Task: estimate the HSE06 hybrid DFT result for a S–Ti defect pair (SO–TiHf) in m-hafnium dioxide (charge +1, spin 1/2, on the O site with 3 Hf at a mean 2.08 Å, about C1 symmetry, nucleus: Hf with 6 O at 2.07 to 2.19 Å and 1 S at 2.49 Å, 2.49 Å from the atom with the most spin) (remark: this charge is never the stable one; the isotropic part lacks core polarization).
Answer: principal ¹⁷⁷Hf hyperfine value (smallest in size) -10.8 MHz, principal ¹⁷⁷Hf hyperfine value (middle in size) -11.4 MHz and principal ¹⁷⁷Hf hyperfine value (largest in size) -13.2 MHz

Q: What does HSE06 hybrid DFT give for C on O's site next to Y on Zr's site in HfZrO4 [Pc] (polar orthorhombic phase, Hf and Zr in alternate (001) planes, charge +2, spin 1/2, on the O site with 2 Hf and 2 Zr at a mean 2.19 Å, about C1 symmetry, nucleus: Hf with 7 O at 2.03 to 2.27 Å, 3.23 Å from the atom with the most spin) (remark: the isotropic part lacks core polarization)?
A: The principal ¹⁷⁷Hf hyperfine value (smallest in size) is 27.7 MHz, the principal ¹⁷⁷Hf hyperfine value (middle in size) is 28.2 MHz and the principal ¹⁷⁷Hf hyperfine value (largest in size) is 33.6 MHz.

Task: estimate the HSE06 hybrid DFT result for a Hf–Mg defect pair (HfSi–MgSi) in alpha-quartz silicon dioxide [P3<sub>2</sub>21] (charge -1, spin 1/2, about C1 symmetry, nucleus: Hf with 5 O at 1.92 to 2.39 Å, part of the defect, 2.01 Å from the atom with the most spin) (remark: HSE06, which gave the structure, may spread the hole too far; the isotropic part lacks core polarization).
Answer: principal ¹⁷⁷Hf hyperfine value (smallest in size) -6.42 MHz, principal ¹⁷⁷Hf hyperfine value (middle in size) -23.1 MHz and principal ¹⁷⁷Hf hyperfine value (largest in size) -24.4 MHz

Q: What does HSE06 hybrid DFT give for a Hf–O defect pair (HfAl–ON) in 2H-aluminium nitride (charge -1, spin 1/2, about Cs symmetry, nucleus: Hf with 1 O at 2.08 Å and 4 N at 2.09 to 2.84 Å, part of the defect and with the most spin) (remark: hardly checked against measurements for such a metal; the orbital term is left out, and may be large; the isotropic part lacks core polarization)?
A: The principal ¹⁷⁷Hf hyperfine value (smallest in size) is -12.6 MHz, the principal ¹⁷⁷Hf hyperfine value (middle in size) is 14.6 MHz and the principal ¹⁷⁷Hf hyperfine value (largest in size) is 31.1 MHz.

Task: estimate the HSE06 hybrid DFT result for a B–P defect pair (BSi–PSi) in zircon-type hafnium orthosilicate (charge -1, spin 1/2, about C1 symmetry, nucleus: Hf with 8 O at 2.11 to 2.27 Å, 3.48 Å from the atom with the most spin) (remark: this charge is never the stable one; the isotropic part lacks core polarization).
Answer: principal ¹⁷⁷Hf hyperfine value (smallest in size) -6.15 MHz, principal ¹⁷⁷Hf hyperfine value (middle in size) -7.11 MHz and principal ¹⁷⁷Hf hyperfine value (largest in size) -7.13 MHz

Q: What does HSE06 hybrid DFT give for Ge on Y's site next to Hf on Y's site in cubic Y2O3 [Ia-3] (charge -1, spin 1/2, on the Y site with 6 O at a mean 2.28 Å and the Y site with 6 O at a mean 2.28 Å, about C1 symmetry, nucleus: Hf with 6 O at 1.97 to 2.22 Å, part of the defect, 3.86 Å from the atom with the most spin) (remark: the isotropic part lacks core polarization)?
A: The principal ¹⁷⁷Hf hyperfine value (smallest in size) is -0.67 MHz, the principal ¹⁷⁷Hf hyperfine value (middle in size) is -0.82 MHz and the principal ¹⁷⁷Hf hyperfine value (largest in size) is -0.87 MHz.